| Formula | Symmetry | Method | Result | experimental value |
|---|---|---|---|---|
| Na2LiGdBr6 | R3, rhombohedral | r2SCAN+rVV10 shifted to the HSE06 gap | refractive index at long wavelengths 1.72; electronic permittivity 2.98; refractive index at 589 nm 1.75; birefringence at long wavelengths 0.000; birefringence at 589 nm 0.001; Abbe number 42 | - |
| La3Mn2Sb3O14 | R-3m, rhombohedral | r2SCAN+U shifted to the HSE06 gap | refractive index at long wavelengths 1.98; electronic permittivity 3.92; refractive index at 589 nm 2.02; birefringence at long wavelengths 0.012; birefringence at 589 nm 0.015; onset of direct absorption at 1 per μm 3.35 eV | - |
| PbPtPuO6 | P-31c, trigonal | r2SCAN shifted to the HSE06 gap + SOC | refractive index at long wavelengths 2.40; electronic permittivity 5.76; refractive index at 589 nm 2.53; birefringence at long wavelengths 0.138; birefringence at 589 nm 0.157; Abbe number 12 | - |
| KHgInCl6 | P-31c, trigonal | r2SCAN+rVV10 shifted to the HSE06 gap | refractive index at long wavelengths 1.77; electronic permittivity 3.13; refractive index at 589 nm 1.81; birefringence at long wavelengths 0.024; birefringence at 589 nm 0.027; Abbe number 30 | - |
| CoP4O11 | P21/c | r2SCAN+U shifted to the HSE06 gap | refractive index at long wavelengths 1.57; electronic permittivity 2.47; refractive index at 589 nm 1.58; birefringence at long wavelengths 0.023; birefringence at 589 nm 0.024; Abbe number 74 | - |
| CaCe(BO3)2 | R-3, rhombohedral | r2SCAN shifted to the HSE06 gap | refractive index at long wavelengths 1.86; electronic permittivity 3.46; refractive index at 589 nm 1.92; birefringence at long wavelengths 0.103; birefringence at 589 nm 0.120; Abbe number 19 | - |
| KNa2LaBr6 | R3 | r2SCAN+rVV10 shifted to the HSE06 gap | refractive index at long wavelengths 1.69; electronic permittivity 2.85; refractive index at 589 nm 1.72; birefringence at long wavelengths 0.004; birefringence at 589 nm 0.004; Abbe number 37 | - |
| Na2SiH6 | Fm-3m, cubic | r2SCAN shifted to the HSE06 gap | refractive index at long wavelengths 1.74; electronic permittivity 3.03; refractive index at 589 nm 1.78; onset of direct absorption at 1 per μm 4.41 eV; theoretical onset above band gap 1.88 eV; onset of direct absorption at 10 per μm 6.57 eV | - |
| BaWF7 | P21/c | r2SCAN+U shifted to the HSE06 gap | refractive index at long wavelengths 1.61; electronic permittivity 2.60; refractive index at 589 nm 1.64; birefringence at long wavelengths 0.022; birefringence at 589 nm 0.024; onset of direct absorption at 1 per μm 3.78 eV | - |
| C13H12O4 | P2_1, monoclinic | r2SCAN+rVV10 shifted to the HSE06 gap | refractive index at long wavelengths 1.72; electronic permittivity 2.97; refractive index at 589 nm 1.76; birefringence at long wavelengths 0.193; birefringence at 589 nm 0.216; Abbe number 29 | - |
| C16H14N2O4S | P-1 | r2SCAN+rVV10 shifted to the HSE06 gap | refractive index at long wavelengths 1.78; electronic permittivity 3.16; refractive index at 589 nm 1.83; birefringence at long wavelengths 0.363; birefringence at 589 nm 0.413; Abbe number 20 | - |
| Ca5Sn3S11 | P-1, triclinic | r2SCAN+rVV10 shifted to the HSE06 gap | refractive index at long wavelengths 2.28; electronic permittivity 5.21; refractive index at 589 nm 2.41; birefringence at long wavelengths 0.081; birefringence at 589 nm 0.105; Abbe number 12 | - |
| Rb2CrCl4 | Cmce, orthorhombic | r2SCAN+U+rVV10 shifted to the HSE06 gap | refractive index at long wavelengths 1.76; electronic permittivity 3.11; refractive index at 589 nm 1.88; birefringence at long wavelengths 0.161; birefringence at 589 nm 0.301; Abbe number 4.9 | - |
| Zn2(TeO3)F2 | Pnma, orthorhombic | r2SCAN shifted to the HSE06 gap | refractive index at long wavelengths 1.87; electronic permittivity 3.50; refractive index at 589 nm 1.91; birefringence at long wavelengths 0.086; birefringence at 589 nm 0.094; Abbe number 35 | - |
| C18H48Ge5 | R3 | r2SCAN+rVV10 shifted to the HSE06 gap | refractive index at long wavelengths 1.70; electronic permittivity 2.88; refractive index at 589 nm 1.73; birefringence at long wavelengths 0.001; birefringence at 589 nm 0.000; Abbe number 34 | - |
| Bi3(TeO6)(BO3) | P6_3, hexagonal | r2SCAN shifted to the HSE06 gap + SOC | refractive index at long wavelengths 2.20; electronic permittivity 4.83; refractive index at 589 nm 2.29; birefringence at long wavelengths 0.020; birefringence at 589 nm 0.030; Abbe number 18 | - |
| KAgTeCl6 | P312, trigonal | r2SCAN shifted to the HSE06 gap + SOC | refractive index at long wavelengths 1.96; electronic permittivity 3.82; refractive index at 589 nm 2.05; birefringence at long wavelengths 0.054; birefringence at 589 nm 0.074; Abbe number 13 | - |
| K3B6O10Br | R3m, rhombohedral | r2SCAN shifted to the HSE06 gap | refractive index at long wavelengths 1.59; electronic permittivity 2.53; refractive index at 589 nm 1.60; birefringence at long wavelengths 0.040; birefringence at 589 nm 0.042; Abbe number 65 | size of the birefringence = 0.046 (single crystal, at 1064 nm) |
| ZnNiVO4 | C222_1, orthorhombic | r2SCAN+U shifted to the HSE06 gap | refractive index at long wavelengths 2.18; electronic permittivity 4.74; refractive index at 589 nm 2.27; birefringence at long wavelengths 0.128; birefringence at 589 nm 0.156; Abbe number 16 | - |
| Cs3B3Se10 | P-1, triclinic | r2SCAN+rVV10 shifted to the HSE06 gap | refractive index at long wavelengths 2.24; electronic permittivity 5.03; refractive index at 589 nm 2.38; birefringence at long wavelengths 0.401; birefringence at 589 nm 0.518; Abbe number 11 | - |
| CaTi2IrO8 | Cmmm, orthorhombic | r2SCAN shifted to the HSE06 gap | refractive index at long wavelengths 3.16; electronic permittivity 9.97; refractive index at 589 nm 3.26; birefringence at long wavelengths 0.870; birefringence at 589 nm 1.386; onset of direct absorption at 1 per μm 1.39 eV | - |
| C16H18NO3P | P-1, triclinic | r2SCAN+rVV10 shifted to the HSE06 gap | refractive index at long wavelengths 1.73; electronic permittivity 2.98; refractive index at 589 nm 1.76; birefringence at long wavelengths 0.280; birefringence at 589 nm 0.313; Abbe number 28 | - |
| Ca2FeSbO6 | P21/c | r2SCAN+U shifted to the HSE06 gap | refractive index at long wavelengths 2.01; electronic permittivity 4.05; refractive index at 589 nm 2.07; birefringence at long wavelengths 0.017; birefringence at 589 nm 0.021; Abbe number 22 | - |
| Ba2SiSe4 | P2_1/m, monoclinic | r2SCAN+rVV10 shifted to the HSE06 gap | refractive index at long wavelengths 2.32; electronic permittivity 5.36; refractive index at 589 nm 2.43; birefringence at long wavelengths 0.052; birefringence at 589 nm 0.060; Abbe number 15 | - |